First-principles data

Task: estimate the HSE06 result for Sr2Mg2SiGe (P21/m, No. 11) (remark: doubtful: it includes the strain energy of another functional's geometry).
Answer: energy difference ΔE with respect to the P4mm ordered configuration -0.068 meV/atom

Task: estimate the rev-vdW-DF2 result for Ti3RuCoCu (I4/mmm, No. 139) (I4/mmm order with 100% unlike pairs) (remark: doubtful: it includes the strain energy of another functional's geometry).
Answer: energy difference ΔE with respect to the P4mm ordered configuration 10.39 meV/atom

Q: What does HSE06 give for Co2AgCu (Pmma, No. 51) (remark: doubtful: it includes the strain energy of another functional's geometry)?
A: The energy difference ΔE with respect to the P4mm ordered configuration is -21.85 meV/atom.

Task: estimate the r2SCAN result for Ca2AlGaN2 (Ima2, No. 46).
Answer: energy difference ΔE with respect to the P4mm ordered configuration 5.525 meV/atom